Calculated properties

With transition-state theory on optB88-vdW//r2SCAN+rVV10, we obtain for MoO2Cl2 adsorbed on a full inhibitor layer of acetylacetone (enol) (bound by Hacac + OH* → C5H7O2* + H2O; 3.6 per nm²) on a-Al$_{2}$O$_{3}$ (7.2 OH/nm²) (1.11 nm² supercell) (remark: not checked against measurements; one patch of a glass that a learned potential made; the slab has a lower form; with estimated vibrations) a lg(k$_{des}$/s⁻¹), molecular desorption, T = 250 °C of 12.7.